Simulation summary

When Sn-site Ba (Ba_Sn) in ordered inverse spinel zinc orthostannate [P4122, No. 91] is calculated with r²SCAN (remark: this charge state isn't settled), the net atomic charge of Ba from Bader analysis, defect charge state +4 is 1.60 e.

When Ba on Al's site in InAlP2 [P-4m2] is calculated with r²SCAN, the net atomic charge of Ba from Bader analysis, defect charge state +2 is 1.39 e and the net atomic charge of Ba from Bader analysis, defect charge state -1 is 1.32 e.